compound & symmetry & system & functional & remark & energy relative to the P3m1 order with 25% unlike pairs [meV/atom] \\
\hline
ordered Sn$_{0.5}$Si$_{0.5}$C & P6$_3$mc & P3m1 order with 50% unlike pairs & SevenNet-l3i5 (machine-learned potential) & - & 13.90 \\
ordered TiS$_{1.25}$Se$_{0.75}$ & P3m1 & P3m1 order with 10% unlike pairs & r2SCAN & doubtful: it includes the strain energy of another functional's geometry & -0.266 \\
ordered Ga$_{0.375}$Al$_{0.625}$N & P3m1 & P3m1 order with 38% unlike pairs & LDA & doubtful: it includes the strain energy of another functional's geometry & 0.272 \\
ordered GaTe$_{0.25}$Se$_{0.5}$S$_{0.25}$ & P3m1 & P3m1 order with 0% unlike pairs & r2SCAN+D3(BJ) & doubtful: it includes the strain energy of another functional's geometry & 0.324 \\
ordered Cd$_{0.5}$Zn$_{0.5}$S & P3m1 & P3m1 order with 38% unlike pairs & LDA & - & 0.317 \\
ordered PtS$_{0.75}$Se$_{1.25}$ & P3m1 & P3m1 order with 38% unlike pairs & LDA & doubtful: it includes the strain energy of another functional's geometry & 0.083 \\
ordered Ge$_{0.5}$Si$_{0.5}$C & P6$_3$mc & - & LAK & doubtful: it includes the strain energy of another functional's geometry & -7.738 \\
ordered Ga$_{0.375}$Al$_{0.625}$As & P3m1 & P3m1 order with 38% unlike pairs & r2SCAN & - & 0.648 \\
HfSiC$_2$ & P3m1 & P3m1 order with 38% unlike pairs & PBE & - & 24.17 \\
ordered Mg$_{0.5}$Zn$_{0.5}$O & P3m1 & P3m1 order with 38% unlike pairs & PBE & - & -2.032 \\
HfSSe & P$\bar{3}$m1 & P-3m1 order with 12% unlike pairs & r2SCAN+D3(BJ) & - & -0.111 \\
In4Te2SeS & P3m1 & P3m1 order with 12% unlike pairs & MACE-MPA-0+D3(BJ) (machine-learned potential) & - & 1.683 \\
ordered Ga$_{0.5}$Al$_{0.5}$N & P3m1 & P3m1 order with 12% unlike pairs & PBEsol & - & -1.026 \\
TaSiC2 & P3m1 & P3m1 order with 12% unlike pairs & PBE & - & -46.21 \\